DFT results

Compound & Space group & Case & Functional & Remark & Average outward relaxation of the first-neighbor shell around the defect [Å] & Maximum atomic displacement in the host lattice [Å] \\
\hline
cubic Nb3Rh & Fm-3m & neutral missing Rh atom, 32 atoms per supercell & DFT-r2SCAN & - & -0.050 & 0.050 \\
tetragonal Zr2PdS4 & I4_1/amd & neutral Zr-on-Pd antisite, 28 atoms per supercell & DFT-PBEsol & - & 0.064 & 0.150 \\
tetragonal MgRuCo2C & P4/mmm & neutral Mg-on-Co antisite, 30 atoms per supercell & DFT-PBEsol & - & 0.151 & 0.151 \\
HfZrPtS6 & P3m1 & neutral S vacancy (site 1 of 6), 36-atom cell & r2SCAN+D3(BJ) & - & 0.061 & 0.061 \\
Co2AlGe & Fm-3m & neutral Al-on-Co antisite, 32-atom cell & DFT-r2SCAN & - & 0.095 & 0.099 \\
tetragonal SrLaRu2Si2 & P4mm & neutral missing Ru atom, 24 atoms per supercell & DFT-r2SCAN & - & -0.082 & 0.143 \\
La3MnGaSe7 & P63 & neutral Ga-on-La antisite, 24-atom cell & DFT-PBEsol & not the ground state & -0.028 & 0.260 \\
tetragonal Ca5Mg & P4/mmm & neutral missing Ca atom (site 3 of 3), 24 atoms per supercell & DFT-r2SCAN & - & -0.033 & 0.072 \\